{"formula": "amorphous In-Ga-Zn oxide (In:Ga:Zn = 2:1:1)", "case": "In atom (bonded to 6 O; 3.15 Å from the defect) at interstitial H (charge +1; as a hydroxyl; nearest metals Ga at 2.4 Å, In at 2.5 Å, Zn at 2.6 Å, In at 2.6 Å and Zn at 3.0 Å)", "xc": "LAK on r²SCAN geometries", "remark": "such values missed their lab check, which had only other elements; a learned potential made the glass", "quadrupole coupling C_Q of ¹¹⁵In [MHz]": 163}
{"formula": "amorphous TiSi2O6", "case": "one H2 molecule, at one cell's lowest site, centred 2.84 Å from the nearest atom of the undisturbed glass, closest contact H to O 2.82 Å", "xc": "rev-vdW-DF2 on r²SCAN+rVV10 geometries", "remark": "not checked against measurements; a learned potential made the glass; bonds of the glass change; counted from a lower form of the glass", "solution energy (from the free gas, negative if bound) [eV]": -0.14}
{"formula": "a free-standing (001) film of 3 cation layers cut from α-PbO2-type (Pbcn) GeO2", "case": "indexed on a 4.3 × 5.3 × 4.8 Å cell, bare", "xc": "r²SCAN+rVV10", "remark": "the same calculation in HSE06 missed its lab check; it may have no barrier to the lower form; only metastable; the k-mesh can miss a band edge", "ionisation energy (from the bulk band edge, mean of both faces) [eV]": 7.93}
{"formula": "wurtzite Al0.75Sc0.25N with B on 8.33% of the cation sites", "case": "(0001) film at +3% biaxial strain, one quasi-random Al32Sc12B4N48 cell", "xc": "DFT-LDA", "remark": "the same calculation in r2SCAN+rVV10 missed its lab check", "optical permittivity perpendicular to c": 5.36, "optical permittivity along c": 5.62}
{"formula": "amorphous In-Ga-Zn-O (In:Ga:Zn = 1:2:1)", "case": "Zn atom (bonded to 5 O; to 4 O without the defect; 2.26 Å from the defect) at interstitial H (charge -1; as a hydroxyl; nearest metals Zn at 2.3 Å, Ga at 2.4 Å, Zn at 2.9 Å, In at 2.9 Å and Ga at 3.0 Å)", "xc": "LAK on r²SCAN geometries", "remark": "such values missed their lab check; a learned potential made the glass; metals trap two of the electrons, and in HSE06 such forms are almost never as stable as charge +1; includes a lasting rearrangement of the glass", "quadrupole coupling C_Q of ⁶⁷Zn [MHz]": 33.2}
{"formula": "two H at a single O vacancy site in amorphous In Ga Zn oxide with In, Ga and Zn in the atomic ratio 3:1:2", "case": "mean over sites", "xc": "HISS + transition-state theory with r²SCAN prefactors", "remark": "a learned potential made the glass; not checked against measurements; in r2SCAN it would probably ionise first at some sites; a larger cell would probably lower r2SCAN's barrier at most sites", "log10 of the lowest-barrier hop's rate per second (charge 0, from two H on metals to H2, at 100 °C)": -3.5, "log10 of the lowest-barrier hop's rate per second (charge 0, from two H on metals to H2, at 250 °C)": 1.2, "log10 of the lowest-barrier hop's rate per second (charge 0, from two H on metals to H2, at 400 °C)": 3.8}
{"formula": "EI fragmentation Si(SiH₃)Cl + e⁻ → [SiH₃]⁺ + SiCl + 2e⁻ (gas phase)", "xc": "CCSD(T)//ωB97X-D3(BJ)", "remark": "not checked against measurements", "thermochemical threshold energy at 0 K [eV]": 10.51}
{"formula": "chlorinated monoclinic HfO2(-111), with 9.2 Cl per nm²", "case": "reaction Hf* + 4 Cl* + 2 H2(g) → Hf vacancy + HfH2Cl2(g) + 2 HCl(g) at a top Hf atom (originally bonded to 4 O and 3 Cl), 1.31 nm² cell", "xc": "RPBE//r²SCAN+rVV10", "remark": "r2SCAN+rVV10 missed its lab check on which materials etch; includes the strain of a crowded layer; may include a rearrangement of the surface", "overall reaction energy per atom removed [eV]": 1.38}
{"formula": "RhSi", "sg": "Pnma", "case": "off-center H on Rh's site", "xc": "DFT (PBEsol)", "remark": "not checked against measurements", "formation energy relative to that of H's most stable site (extreme Rh-rich limit, where a native defect costs no energy) [eV]": 3.75, "formation energy relative to that of H's most stable site (extreme Si-rich limit, where a native defect costs no energy) [eV]": 0.35, "formation energy relative to that of H's most stable site (chemical potentials midway between their two extremes) [eV]": 1.85}
{"formula": "amorphous Al₂O₃ surface with an OH density of 7.2 nm⁻²", "case": "tetrakis(dimethylamido)hafnium adsorbed on a full inhibitor layer of acetylacetone (enol) (bound by Hacac + OH* → C5H7O2* + H2O; 3.6 per nm²), less one molecule per cell,, 1.11 nm² cell, gas at 10 Pa", "xc": "transition-state theory on r²SCAN+rVV10", "remark": "not checked against measurements; one patch of a glass that a learned potential made; the slab has a lower form; with estimated vibrations", "log10 of the equilibrium fractional coverage by the intact molecule, ignoring reactions (250 °C)": -8.4}
{"formula": "an isolated pair of neutral Mn and Os atoms", "case": "lowest electronic state found, classical scattering by the repulsive part of the potential, Os striking Mn at rest, by laboratory energy", "xc": "scalar-relativistic r²SCAN", "remark": "not checked against measurements", "nuclear stopping cross section (at 446 eV) [eV Å²]": 607, "nuclear stopping cross section (at 1339 eV) [eV Å²]": 1220, "nuclear stopping cross section (at 4463 eV) [eV Å²]": 2400, "nuclear stopping cross section (at 13388 eV) [eV Å²]": 3990}
{"formula": "initially clean Al(111) after adsorption of 21.8 F atoms per nm²", "case": "removal of one surface atom as Al(g), 0.83 nm² cell", "xc": "r²SCAN+rVV10", "remark": "not checked against measurements; a rebuilt layer, which a real surface needn't reach; an upper bound", "removal energy (at the easiest site found, with any ligands taken from the surface) [eV]": 4.91}